DFT results

Compound & Space group & Method & Calculated smallest direct gap [eV] \\
\hline
Cu$_2$LiKBr$_4$ & I222 & PBEsol & 2.751 \\
AsSe$_2$ & C2/m & GLLB-SC & 1.312 \\